| crystal | case | theory | remark | energy change on reactive adsorption of the gas-phase molecule (negative if exothermic) [eV] |
|---|---|---|---|---|
| SF₄/a-Al₂O₃ with 7.2 surface OH groups per nm² | coverage 0.90 per nm², reacted: split into SOF2 (with O from the surface, unbound), HF (with H from the surface, unbound) and F (on Al), 2 S-F bonds opened | RPBE-D3//r2SCAN+rVV10 | not checked against measurements; one small patch, and a learned potential made the glass; the surface is metastable, as it has a lower form; other products may be lower | -2.82 |